Simulation summary

| Crystal | Theory | Shortest nearest-neighbour distance across the interface [Å] | Interface dipole potential [eV] |
|---|---|---|---|
| Co$_2$Si(101) [Pnma]/InSe(0001) [P-6m2] junction | r²SCAN+rVV10 | 2.22 | -0.04 |
| ZrMo$_2$(111) [Fd-3m]/Mg$_2$Sn(111) [Fm-3m] junction | r²SCAN+rVV10 | 2.82 | 1.36 |
| I4/mmm Pt2Si(100) on Fm-3m CaTe(100) | r²SCAN+rVV10 | 2.78 | 1.87 |
| P-3m1 Ni2In3(01-11) on Pm-3m SrTiO3(110) | r²SCAN+rVV10 | 1.94 | 0.31 |